First-principles data

amorphous In2O3-HfO2 (molar ratio 86.9:13.1) by r2SCAN (remark: a learned potential made the glass) -> static relative permittivity εr 16.6
amorphous HfO2-TiO2 (molar ratio 55:45) by r2SCAN (remark: a learned potential made the glass) -> static relative permittivity εr 23.2
amorphous SiO2-BaO-Al2O3 (molar ratio 68.7:28.7:2.6) by r2SCAN (remark: a learned potential made the glass) -> static relative permittivity εr 7.72
amorphous SnO2-ZnO-In2O3-Ga2O3 (molar ratio 45.3:44.2:6.1:4.4) by r2SCAN (remark: a learned potential made the glass) -> static relative permittivity εr 14.0
amorphous ZrO2-Nb2O5-GeO2-TeO2 (molar ratio 77.1:11.7:5.6:5.6) by r2SCAN (remark: a learned potential made the glass) -> static relative permittivity εr 21.9
amorphous Ta2O5-HfO2 (molar ratio 83.5:16.5) by r2SCAN (remark: a learned potential made the glass) -> static relative permittivity εr 20.0
amorphous Hf38Al29Lu19Si14 oxide by r2SCAN (remark: a learned potential made the glass) -> static relative permittivity εr 13.3
amorphous HfO2-Y2O3-Al2O3-SiO2 (molar ratio 63.3:15.8:10.8:10.1) by r2SCAN (remark: a learned potential made the glass) -> static relative permittivity εr 15.8
amorphous Hf45Ti24La23Al8 oxide by r2SCAN (remark: a learned potential made the glass) -> static relative permittivity εr 23.2
amorphous La2O3-HfO2-Al2O3 (molar ratio 42.2:43.8:14.1) by r2SCAN (remark: a learned potential made the glass) -> static relative permittivity εr 20.9
amorphous Sb45S55 by r2SCAN (remark: a learned potential made the glass) -> static relative permittivity εr 22.2
amorphous Se57Te38In5 by r2SCAN (remark: a learned potential made the glass) -> static relative permittivity εr 23.1
amorphous SnO2-Ga2O3-In2O3 (23.5 mol% Ga2O3 and 7.2 mol% In2O3, balance SnO2) by r2SCAN (remark: a learned potential made the glass) -> static relative permittivity εr 12.8
amorphous SiO2-BaO-B2O3 (molar ratio 78.3:15.9:5.8) by r2SCAN (remark: a learned potential made the glass) -> static relative permittivity εr 5.36
amorphous Sb40S32Se28 by r2SCAN (remark: a learned potential made the glass) -> static relative permittivity εr 24.6
amorphous Te44Ge32P14Si10 by r2SCAN (remark: a learned potential made the glass) -> static relative permittivity εr 23.8
amorphous Hf54Ti35La11 oxide by r2SCAN (remark: a learned potential made the glass) -> static relative permittivity εr 22.5
amorphous In2O3-Ga2O3-HfO2 (molar ratio 63.7:13.3:23) by r2SCAN (remark: a learned potential made the glass) -> static relative permittivity εr 16.9
amorphous Si58Al37Y5 oxide by r2SCAN (remark: a learned potential made the glass) -> static relative permittivity εr 5.37
amorphous SiO2-B2O3-Al2O3 (molar ratio 80.2:10.2:9.6) by r2SCAN (remark: a learned potential made the glass) -> static relative permittivity εr 4.08
amorphous Te61Ge18As16Sb5 by r2SCAN (remark: a learned potential made the glass) -> static relative permittivity εr 23.5
amorphous Ta2O5-HfO2-Al2O3 (molar ratio 61:30.5:8.5) by r2SCAN (remark: a learned potential made the glass) -> static relative permittivity εr 15.4
amorphous Al0.68Hf0.32O1.15N0.34 by r2SCAN (remark: a learned potential made the glass) -> static relative permittivity εr 13.0
amorphous Si0.81B0.19O0.45N0.97 by r2SCAN (remark: a learned potential made the glass) -> static relative permittivity εr 6.87